Computed values

[DFT-r2SCAN] H at an interstitial site in amorphous In-Ga-Mg oxide (In:Ga:Mg = 1:1:1 at. ratio), charge -1, as a hydroxyl whose O is bonded to Ga at 2.05 Å, Mg at 2.06 Å, Mg at 2.29 Å, In at 2.47 Å, with the next O 2.03 Å from H (remark: a learned potential made the glass; this method's wavenumbers just missed their lab check): harmonic ν(O-H) = 3601 cm-1, O–H bond distance = 0.971 angstrom, Bader charge of H = 0.59 e
[DFT-r2SCAN] H at an interstitial site in amorphous In-Sn-Zn oxide (In:Sn:Zn = 4:1:1 at. ratio), charge +1 (hydroxyl), O–In bond lengths 2.23, 2.25 and 2.29 Å, H to next O 2.05 Å (remark: a learned potential made the glass; this method's wavenumbers just missed their lab check): harmonic ν(O-H) = 3598 cm-1, O–H bond distance = 0.972 angstrom, Bader charge of H = 0.59 e
[DFT-r2SCAN] H at an interstitial site in amorphous In-Sn-Zn oxide (In:Sn:Zn = 1:1:1 at. ratio), OH species in charge state -1, O–Zn bond length 1.98 Å, O–In bond length 2.09 Å, nonbonded H···O 2.72 Å to the next O (remark: a learned potential made the glass; this method's wavenumbers just missed their lab check): harmonic ν(O-H) = 3223 cm-1, O–H bond distance = 0.986 angstrom, Bader charge of H = 0.49 e
[DFT-r2SCAN] interstitial H in amorphous In-Si-O with an In/Si atomic ratio of 14/1, charge +1 (hydroxyl), O–In bond lengths 2.19, 2.22 and 2.32 Å, H to next O 2.15 Å (remark: a learned potential made the glass; this method's wavenumbers just missed their lab check): harmonic ν(O-H) = 3695 cm-1, O–H bond distance = 0.968 angstrom, Bader charge of H = 0.57 e
[DFT-r2SCAN] interstitial H in amorphous In-Y-O with an In/Y atomic ratio of 5/1, hydrogen forming a hydroxyl on oxygen bound to In, Y and In at 2.23, 2.40 and 2.51 Å, closest other O 2.15 Å from H, charge state -1 (remark: a learned potential made the glass; this method's wavenumbers just missed their lab check): harmonic ν(O-H) = 3587 cm-1, O–H bond distance = 0.973 angstrom, Bader charge of H = 0.58 e